First-principles data

Q: What does DFT (PBEsol) give for ZrS (space group Cmcm)?
A: The mean density of states in a window of roughly ±0.4 eV centred on E_F is 0.387 states/eV per atom and the maximum zone-centre phonon frequency ω_max of the modelled cell is 342.3 1/cm.

Q: What does MACE-MPA-0 (machine-learned potential) give for Zr₄Si₂CN (space group P3̄m1, No. 164) (-1.5% biaxial strain in the (0001) plane)?
A: The strain energy is 6.098 meV/atom and the direction-averaged in-plane stress σ_ip (positive for tension) is -4.023 GPa.

Task: estimate the hybrid DFT (HSE06) result for PdP2 (space group C2/c) (-0.8% uniaxial strain along [001]).
Answer: distance from phosphorus to the furthest atom in its first coordination sphere 2.336 Å and average transverse strain 0.220 %

Task: estimate the DFT (PBEsol) result for HRhO₂ (space group Pmn2₁, No. 31) (remark: doubtful: it includes the strain energy of another functional's geometry).
Answer: enthalpy of formation -0.82 eV per atom

Q: What does DFT (r2SCAN) give for W₈Hg (space group I4/mmm, No. 139) (+3.6% uniaxial strain along [001], other dimensions held)?
A: The mean density of states in a window of roughly ±0.2 eV centred on E_F is 0.718 states/eV per atom, the strain energy is 28.34 meV/atom and the uniaxial stress (+ tensile, − compressive) is 14.82 GPa.

Q: What does HSE06+BSE give for CdAlSiN₃ (space group P2₁, No. 4) (-1.5% biaxial strain in the (100) plane)?
A: The index of refraction n at a wavelength of 589 nm accounting for electron-hole attraction is 2.275.

Q: What does r²SCAN+SOC give for BaMgCu₂ (space group R3̄m, No. 166) (on the lattice of BaMgAu2)?
A: The mean density of states in a window of roughly ±0.2 eV centred on E_F is 0.540 states/eV per atom and the mean Fermi speed is 5.720 10⁵ m/s.

Task: estimate the HSEsol result for BaMgAl₂Ga (space group F222, No. 22).
Answer: theoretical VBM–CBM gap 0.00 eV

Q: What does DFT (PBEsol) give for Al₂CO (space group R3̄m, No. 166)?
A: The electron band mass is 0.28 m₀.

Q: What does DFT (PBEsol) give for RbNaTeBr₄Cl₂ (space group C2, No. 5) (remark: without LO-TO splitting)?
A: The highest Γ-point phonon frequency is 247 1/cm.

Q: What does DFT (PBEsol) give for ScSnO₂ (space group R3̄m, No. 166) (on the lattice of InSnO2)?
A: The product of resistivity and electron mean free path along the c direction is 368.9 10⁻¹⁶ Ω m².

Q: What does AM05 give for ordered Ga₀.₅Al₀.₅BSb₂ (space group Pmm2, No. 25) (+3% biaxial strain in the (001) plane)?
A: The strain energy is 14.95 meV/atom and the direction-averaged in-plane stress σ_ip (positive for tension) is 3.334 GPa.

Task: estimate the DFT (PBEsol) result for TiZn3 (space group P4/mmm).
Answer: mean density of states in a window of roughly ±0.2 eV centred on E_F 0.537 states/eV per atom, Drude ħω_p (rms average over x, y and z) 5.558 eV, in-plane Drude plasma frequency 5.881 eV, bare c-axis plasma frequency ω_p,c 4.849 eV, orientationally averaged ρλ figure of merit 9.686 10⁻¹⁶ Ω m² and basal-plane ρλ 8.443 10⁻¹⁶ Ω m²

Task: estimate the vdW-DF2 result for LiAgAl2S4 (space group I-42m) (remark: doubtful).
Answer: harmonic average of the effective mass of holes over crystal directions 1.232 m₀

Task: estimate the optPBE-vdW result for Mn₅Ge (space group P3̄m1, No. 164) (remark: doubtful).
Answer: volume per atom 11.8 Å^3/atom

Task: estimate the MACE-MPA-0 (machine-learned potential) result for V₈Ir (space group I4/mmm, No. 139).
Answer: compression modulus 212 GPa

Task: estimate the DFT (PBEsol) result for WNi4 (space group I4/m) (+2.4% uniaxial strain along [110], other dimensions held).
Answer: mean density of states in a window of roughly ±0.2 eV centred on E_F 0.943 states/eV per atom, strain energy 7.853 meV/atom and uniaxial stress (+ tensile, − compressive) 9.000 GPa

Q: What does mBEEF give for VW3Se7Te (space group P3m1) (remark: doubtful: it includes the strain energy of another functional's geometry)?
A: The enthalpy of formation is -0.46 eV per atom.

Task: estimate the DFT (r2SCAN) result for Y₃Pt₂Ga (space group P4/mmm, No. 123).
Answer: enthalpy of formation -1.09 eV per atom

Q: What does DFT (PBEsol) give for Cu2SnGeTe4 (space group I-42m)?
A: The volume per atom is 29.8 Å^3/atom.

Q: What does hybrid DFT (HSE06) give for TiTaGaC (space group P3̄m1, No. 164) (+1.5% biaxial strain in the (0001) plane)?
A: The mean density of states in a window of roughly ±0.2 eV centred on E_F is 0.261 states/eV per atom, the strain energy is 7.820 meV/atom and the direction-averaged in-plane stress σ_ip (positive for tension) is 5.571 GPa.

Task: estimate the DFT (r2SCAN) result for KLi₂SbS₄ (space group I4̄2m, No. 121) (+1.5% shear strain between [110] and [001]).
Answer: average nearest-neighbour interatomic distance 2.491 Å, shortest Sb nearest-neighbour distance 2.341 Å and distance from antimony to the furthest atom in its first coordination sphere 2.345 Å

Task: estimate the DFT (PBEsol) result for K₂RuO₂Cl₄ (space group I4/mmm, No. 139) (remark: without LO-TO splitting).
Answer: highest Γ-point phonon frequency 894 1/cm

Task: estimate the r²SCAN0 result for Be₂Zn₃S₄Se (space group I4̄m2, No. 119) (+2.4% shear strain between [100] and [001]).
Answer: theoretical direct band gap 4.873 eV

Task: estimate the DFT (PBEsol) result for Ti₂NbAu (space group P4/mmm, No. 123).
Answer: Debye temperature from elastic constants 297.1 K

Task: estimate the hybrid DFT (HSE06) result for Cu₆Si₂N (space group Fm3̄m, No. 225) (remark: doubtful).
Answer: mean density of states in a window of roughly ±0.2 eV centred on E_F 0.360 states/eV per atom

Task: estimate the HISS result for Au₂GeSe₃ (space group Cc, No. 9).
Answer: volume per atom 25.9 Å^3/atom

Task: estimate the MACE-MPA-0 (machine-learned potential) result for ordered Sc₀.₂Al₀.₈N (space group I4̄m2, No. 119) (remark: without LO-TO splitting).
Answer: highest Γ-point phonon frequency 814 1/cm

Task: estimate the HISS result for ordered CuIn₀.₅Al₀.₅SeS (space group P1, No. 1).
Answer: volume per atom 21.4 Å^3/atom

Task: estimate the DFT (r2SCAN) result for Ca2AgO6I (space group R3) (+4.5% uniaxial strain along [1-100], other dimensions held).
Answer: ε_s 9.8

Task: estimate the DFT (PBEsol) result for Zr₆AlC (space group R3̄, No. 148) (remark: doubtful).
Answer: e-ph resistivity at 300 K (I ∥ ab) 127.8 uOhm cm, phonon-limited electrical resistivity ρ_c at 300 K 120.0 uOhm cm, λ 0.782 and electronic mean free path at T = 300 K 1.496 nm

Task: estimate the DD-r²SCANH result for CsZnI₃ (space group Cmc2₁, No. 36).
Answer: theoretical VBM–CBM gap 5.65 eV